Computed values

SiO2(101) (α-cristobalite, 4.9 single silanols/nm²), band of the antisymmetric N-C stretch of CH2 bonded to C and N (mixed with the rock of CH3 bonded to C; one mode per cell) at the reacting site after the step O-H* + SiMe3(NEt2) → O-SiMe2(NEt2)* + CH4, supercell cross-section 1.6 nm² by rev-vdW-DF2 (remark: such values missed their lab check in r2SCAN+rVV10; the product may have lower forms) -> ω_harm 1120 cm⁻¹
amine-functionalized monoclinic HfO2(001) bearing 3.8 bridging NH2 and 3.8 bridging OH groups per square nanometer, C atom (bonded to 2 H, O and C) of intact adsorbed EtOH, θ = 0.95 nm⁻² by r²SCAN ΔSCF on r²SCAN+rVV10 geometries (remark: not checked against measurements; the surface is metastable, as it has a lower form) -> ΔEB(C 1s) relative to gas-phase ethanol (C bonded to 2 H, O and C) -0.56 eV, initial-state part of the C 1s shift (relative to C bonded to 2 H, O and C in gaseous EtOH) 0.75 eV, final-state (screening) part of the C 1s shift (relative to C bonded to 2 H, O and C in gaseous EtOH) -1.31 eV
bare RuAl(110), ordered monolayer of the amine C18H39N (R-NH2 → RNH2*, R = octadecyl), 3.19 molecules per nm², 2 per cell by rev-vdW-DF2 (remark: r2SCAN+rVV10's magnetism here may be an artefact) -> no. of gauche bonds in tails 0 per cell, mean number of surface anchoring bonds 1 per molecule, average adsorbate–substrate bond length d(N–Ru) 2.25 Å
4H-SiC, S_C–Ga_Si center, 4H polytype, charge 0, spin 1/2, on the hexagonal site of C and the hexagonal site of Si, about C1 symmetry, nucleus: Ga with 3 C at 1.94 to 1.95 Å and 1 S at 2.28 Å, part of the defect, 3.63 Å from the atom with the most spin by hybrid DFT (HSE06) (remark: may not be the lowest state of this charge; the cell is far too small for this state; sensitive to the k-mesh) -> e²qQ/h for ⁶⁹Ga 69.9 MHz, quadrupole asymmetry parameter 0.05, Voronoi spin population of the atom 0.000 electrons
Mo_Si substitutional defect near the interface of amorphous SiO2 on 1L MoS2, 3.1 Å from interface 2 in a-SiO2, coordinated by 4 O by HSE06+D3(BJ) (remark: one site in one model; includes a wider rearrangement of the stack; this method missed its lab check) -> vertical +1 → 0 transition level above the valence band maximum of monolayer MoS2 1.49 eV, relaxation energy after the vertical transition from charge +1 to 0 1.09 eV, vertical 0 → +1 transition level above the valence band maximum of monolayer MoS2 -0.16 eV, relaxation energy after the vertical transition from charge 0 to +1 0.55 eV, mass-weighted distortion ΔQ (+1/0) 3.7 amu^½ Å
In-Zn-O in the amorphous phase (In:Zn at. ratio 1:5), Zn atom (bonded to 4 O; 2.40 Å from the defect) at interstitial H (charge -1; as H on metal; nearest metals Zn at 1.6 Å, Zn at 1.7 Å, Zn at 2.4 Å, Zn at 2.5 Å and In at 3.1 Å) by DFT (r2SCAN) (remark: such values missed their lab check; a learned potential made the glass; usually not the lowest form at this charge) -> ⁶⁷Zn quadrupole coupling constant (C_Q) -26.3 MHz, η (EFG) 0.11
amorphous In-Ga oxide (In:Ga = 1:2), O atom (bonded to 1 In and 2 Ga; 2.32 Å from the defect) at an O vacancy with one H 3.6 Å away (charge -1; as H on metal; the missing O was bonded to 1 In and 2 Ga; the metals nearest to the vacant site are In at 1.5 Å, Ga at 1.7 Å, In at 2.5 Å, Ga at 3.0 Å and Ga at 3.3 Å) by DFT (r2SCAN) (remark: not checked against measurements; a learned potential made the glass; metals trap two of the electrons, and in HSE06 such forms are almost never as stable as charge +1; without the cell's charged background, about 0.2 eV higher per unit of positive charge; with the core hole its sign may differ) -> initial-state O 1s core-level binding energy shift relative to the O average in the defect-free film -0.20 eV, initial-state oxygen 1s core-electron binding energy minus that of the same atom without the defect -0.14 eV
silicon–bromine bond cleavage by HF in aqueous media on a halogen-etched silicon surface modeled as a Si(SiH3)3–Br cluster, with 3 extra explicit water molecules and 1 M etchant, via an associative route by ωB97M-V/SMD//B3LYP-D4 (remark: this method missed its lab check) -> electronic energy of the first saddle point (Si–F bond making with 2 H transfers) relative to the separated-reactant asymptote -17.8 kJ mol⁻¹
zinc-blende InP, Ir_In defect, charge +2, atom: P with 1 Ir at 2.27 Å and 3 In at 2.66 Å, 2.3 Å from the defect by r²SCAN ΔSCF (remark: such values missed their lab check, which had only other elements; one k-point can split like atoms by about 0.3 eV) -> P 2p core-level shift (CLS) referenced to the ideal bulk crystal 1.04 eV, initial-state component of the phosphorus 2p XPS chemical shift, referenced to the defect-free host 1.24 eV, final-state contribution to the P 2p core-level shift relative to the perfect crystal -0.20 eV
bare θ-TaN(0001), ending in Ta, surface Ta atom (bonded to 3 N, and to Cl and Mo of the adsorbate; 0.1 Å above the adsorbate-free surface's top heavy atom) beside reacted MoCl5 (split into Cl2Mo (on Ta) and 3 × Cl (on Ta)), θ = 1.12 nm⁻² by r²SCAN+rVV10 (remark: the surface is metastable, as it has a lower form; other products may be lower) -> shortest Ta–N bond 2.23 Å, longest Ta-N bond distance 2.30 Å, substrate–adsorbate bond distance d(Ta–Cl) 2.56 Å, substrate–adsorbate bond distance d(Ta–Mo) 2.98 Å
gas-phase reaction B(CH3)(OH)2 + H2O → B(OH)3 + CH4 by transition-state theory with Eckart tunneling on PBE0-D3(BJ)//ωB97X-D3(BJ) (remark: the same calculation in ωB97M-V missed its lab check on rates) -> log₁₀ of the rate coefficient in cm³ molecule⁻¹ s⁻¹ at 100 °C in the high-pressure limit -32.6, log₁₀ of the rate coefficient in cm³ molecule⁻¹ s⁻¹ at 200 °C in the high-pressure limit -28.7, log₁₀ of the rate coefficient in cm³ molecule⁻¹ s⁻¹ at 300 °C in the high-pressure limit -26.0, log₁₀ of the rate coefficient in cm³ molecule⁻¹ s⁻¹ at 400 °C in the high-pressure limit -24.1
gaseous SiH2(OEt), name: ethoxodihydridosilicon by binary-encounter-Bethe (BEB) theory on G0W0 levels//ωB97X-D3(BJ) (remark: not checked against measurements) -> Maxwellian electron-impact ionization rate coefficient at Te = 2 eV 3.5e-16 m³/s, Maxwellian electron-impact ionization rate coefficient at Te = 3 eV 2.5e-15 m³/s, Maxwellian electron-impact ionization rate coefficient at Te = 5 eV 1.6e-14 m³/s, Maxwellian electron-impact ionization rate coefficient at Te = 10 eV 8.1e-14 m³/s
reaction Al(CH3)2ClI* + ZrI3* → Zr(CH3)I3* + Al(CH3)ClI* on Al-terminated D023-ZrAl3(110) by optB88-vdW//rev-vdW-DF2 (remark: the same calculation in rev-vdW-DF2 missed its lab check; the barrier may be too low, as DFT didn't follow the whole path) -> E_act vs. separately adsorbed reactants 0.94 eV
arsenic-doped P6₃mc ZnO with 1.39% substitution on the zinc sublattice (5.9×10²⁰ dopant atoms/cm³), periodic array of neutral dopants, undoped r2SCAN lattice, site symmetry m, no SOC by DFT (r2SCAN) (remark: not checked against measurements; another form is close in energy, and other methods may prefer it) -> rms electron–impurity matrix element times supercell volume at momentum transfer 0.40 Å⁻¹, 0.54 eV from the band edge 150 eV Å³
GaSb (F-43m) with Te on 3.12% of the Sb sites (5.5×10²⁰ cm⁻³), periodic array of neutral dopants, at the undoped r2SCAN+rVV10 lattice, no spin-orbit coupling by TASK on r²SCAN geometries (remark: the same calculation in HSE06 missed its lab check; the sampled k-points may miss some valleys) -> height of the Fermi level above the valence band top 1.423 eV, upward shift of the absorption onset energy 0.592 eV, electron conductivity effective mass 0.181 m_e, ħω_p 2.05 eV
O vacancy plus added H and F near the interface between amorphous HfO2 and the amorphous SiO2 beneath it, depth in a-HfO2 = 1.2 Å, relative to interface 1 by HISS (remark: one site in one model; the same calculation in HSE06 missed its lab check) -> (+2/0) charge transition level above the a-HfO2 VBM 3.86 eV